1. cubic HfNbV₄ (F4̄3m): DFT (PBE) net spin moment 0.0 μ_B/atom
2. L12 Pt₃Zr (Pm3̄m): r2SCAN meta-GGA net spin moment 0.0 μ_B/atom
3. NiPd2O3 (P4/mmm): r2SCAN+U net spin moment 0.0 μ_B/atom
4. TiAl2 (P63/mmc): r2SCAN meta-GGA net spin moment 0.0 μ_B/atom
5. spinel Co₂CuSe₄ (Fd3̄m): r2SCAN+rVV10 net spin moment 0.0 μ_B/atom
6. cubic CeCu₃O₁₂Ru₄ (Im3̄): r2SCAN+U net spin moment 0.1 μ_B/atom
7. orthorhombic AgAuCs₂S₂ (Pmma): r2SCAN meta-GGA net spin moment 0.0 μ_B/atom
8. CoMnTeO6 (P42nm): r2SCAN+U net spin moment 0.7 μ_B/atom
9. Na5Li (P-62m): r2SCAN meta-GGA net spin moment 0.0 μ_B/atom
10. orthorhombic F₂H₃N₃Si₂ (Fdd2): r2SCAN meta-GGA net spin moment 0.0 μ_B/atom
11. cubic MnRu₂Zr (Fm3̄m): r2SCAN meta-GGA net spin moment 0.0 μ_B/atom
12. monoclinic Lu₂O₆SrTi (P2₁): r2SCAN meta-GGA net spin moment 0.0 μ_B/atom